Simulation summary

Q: What does PBEsol on r2SCAN+rVV10 geometries give for Sr-site-substituted SrTiO3 in the perovskite structure (3 Ba per 4 f.u.) (lowest arrangement found, (110) film clamped to the lattice of SrRuO3, space group Pmm2, pseudocubic axes a ≤ b) (remark: not checked against measurements; for one orientation of the dopants)?
A: The mean Born effective charge Z*_aa of Ti is 6.41 e, the average Ti Born charge Z* parallel to b is 6.41 e, the mean Born effective charge Z*_cc of Ti is 7.09 e, the mean Born effective charge Z*_aa of O is -3.06 e, the average O Born charge Z* parallel to b is -3.06 e and the mean Born effective charge Z*_cc of O is -3.27 e.

Q: What does PBEsol on r2SCAN+rVV10 geometries give for Al/Ta co-substituted anatase TiO2 with 2 Al and 2 Ta on the Ti sublattice per 8 f.u. (lowest in energy of the arrangements tried, cell shape and volume relaxed, space group C222, parent anatase cell axes with a ≤ b) (remark: not checked against measurements)?
A: The mean Born effective charge Z*_aa of Ti is 6.47 e, the average Ti Born charge Z* parallel to b is 6.47 e, the mean Born effective charge Z*_cc of Ti is 5.14 e, the mean Born effective charge Z*_aa of Ta is 5.81 e, the average Ta Born charge Z* parallel to b is 5.81 e and the mean Born effective charge Z*_cc of Ta is 6.56 e.

Task: estimate the PBEsol on r2SCAN+rVV10 geometries result for anatase TiO2 with 1 Te for Ti in 16 formula units (stress-free, space group C2, the ideal anatase cell's axes a ≤ b) (remark: not checked against measurements; functionals give different space groups).
Answer: mean Born effective charge Z*_aa of Ti 6.58 e, average Ti Born charge Z* parallel to b 6.58 e, mean Born effective charge Z*_cc of Ti 5.78 e, mean Born effective charge Z*_aa of Te 6.74 e, average Te Born charge Z* parallel to b 6.74 e and mean Born effective charge Z*_cc of Te 6.43 e

Q: What does PBEsol on r2SCAN+rVV10 geometries give for a rutile cell of 16 TiO2 formula units with 2 Ti replaced with Er and 1 O atom removed (lowest-energy configuration found, relaxed to zero stress, space group P1, parent rutile axes with a ≤ b) (remark: not checked against measurements; the rutile cell can't hold a distortion that may lower it)?
A: The mean Born effective charge Z*_aa of Ti is 5.64 e, the average Ti Born charge Z* parallel to b is 5.60 e, the mean Born effective charge Z*_cc of Ti is 6.69 e, the mean Born effective charge Z*_aa of Er is 4.13 e, the average Er Born charge Z* parallel to b is 4.16 e and the mean Born effective charge Z*_cc of Er is 4.88 e.

Q: What does PBEsol on r2SCAN+rVV10 geometries give for rutile TiO2–SnO2 with (100) superlattice ordering (3/3 cation-layer stacking, stress-free, P2 symmetry, ideal rutile axes) (remark: not checked against measurements)?
A: The mean Born effective charge Z*_aa of Ti is 4.68 e, the average Ti Born charge Z* parallel to b is 5.95 e, the mean Born effective charge Z*_cc of Ti is 6.73 e, the mean Born effective charge Z*_aa of Sn is 5.11 e, the average Sn Born charge Z* parallel to b is 4.35 e and the mean Born effective charge Z*_cc of Sn is 4.40 e.

Task: estimate the PBEsol on r2SCAN+rVV10 geometries result for TiO2 anatase ((001) film clamped to the lattice of LaNiO3, space group I41/amd, the ideal anatase cell's axes a ≤ b) (remark: not checked against measurements).
Answer: mean Born effective charge Z*_aa of Ti 6.54 e, average Ti Born charge Z* parallel to b 6.54 e, mean Born effective charge Z*_cc of Ti 5.80 e, mean Born effective charge Z*_aa of O -3.27 e, average O Born charge Z* parallel to b -3.27 e and mean Born effective charge Z*_cc of O -2.90 e

Task: estimate the PBEsol on r2SCAN+rVV10 geometries result for a rutile TiO2 supercell (8 formula units) with 1 Y substituting for Ti and 1 Cl for O (lowest-energy config. found, stress = 0, SG Cm, ideal rutile axes, a ≤ b) (remark: not checked against measurements; its symmetry isn't settled).
Answer: mean Born effective charge Z*_aa of Ti 5.44 e, average Ti Born charge Z* parallel to b 5.45 e, mean Born effective charge Z*_cc of Ti 6.28 e, mean Born effective charge Z*_aa of Y 4.26 e, average Y Born charge Z* parallel to b 4.26 e and mean Born effective charge Z*_cc of Y 5.54 e

Q: What does PBEsol on r2SCAN+rVV10 geometries give for Sc/V co-substituted anatase TiO2 with 1 Sc and 1 V on the Ti sublattice per 8 f.u. (energetically most favorable arrangement found, stress-free (P-42m), referred to the ideal anatase cell with a ≤ b) (remark: not checked against measurements)?
A: The mean Born effective charge Z*_aa of Ti is 6.62 e, the average Ti Born charge Z* parallel to b is 6.62 e, the mean Born effective charge Z*_cc of Ti is 5.81 e, the mean Born effective charge Z*_aa of Sc is 5.17 e, the average Sc Born charge Z* parallel to b is 5.17 e and the mean Born effective charge Z*_cc of Sc is 4.17 e.